Simulation summary

| Formula | Symmetry | Method | Result |
|---|---|---|---|
| ordered Ga0.25Al0.75As | No. 215 | r2SCAN meta-GGA | slope of the CB edge energy vs. temperature at T = 300 K in a fixed cell -0.13 meV/K; ZPR_c at fixed lattice constants -24 meV; CB edge energy shift ΔEc at 300 K excluding lattice expansion -51 meV |
| IrAsP | No. 14 | r2SCAN meta-GGA | VBM shift per unit temperature at 300 K excluding lattice expansion 0.16 meV/K; zero-point shift ΔE_VBM without lattice expansion 35 meV; fixed-lattice ΔE_VBM(300 K) 66 meV |
| IrSiS | No. 14 | r2SCAN meta-GGA | slope of the CB edge energy vs. temperature at T = 300 K in a fixed cell -0.26 meV/K; ZPR_c at fixed lattice constants -52 meV; CB edge energy shift ΔEc at 300 K excluding lattice expansion -101 meV |
| karrooite (MgTi2O5) | - | r2SCAN meta-GGA | slope of the CB edge energy vs. temperature at T = 300 K in a fixed cell -0.08 meV/K; ZPR_c at fixed lattice constants -253 meV; CB edge energy shift ΔEc at 300 K excluding lattice expansion -257 meV |